DFT results

According to r²SCAN+rVV10, Zr(NMe2)4 adsorbed on bare Ni(111) (coverage 1.20 per nm², intact) has a d_min(Zr_ads-Ni_surf) of 2.51 angstrom, a d_min(N_ads-Ni_surf) of 2.03 angstrom, a largest Zr-N bond length change upon adsorption of 0.189 angstrom and a largest C-N bond length change upon adsorption of 0.027 angstrom.